SnHf<sub>3</sub>S<sub>8</sub> [P-3m1] by HSE06 -> calculated smallest direct gap 2.492 eV